At the r2SCAN level, the random-alloy phase of Sc0.75Gd1.25O3 (space group Ia-3) shows a formation energy of -3.7 eV per atom.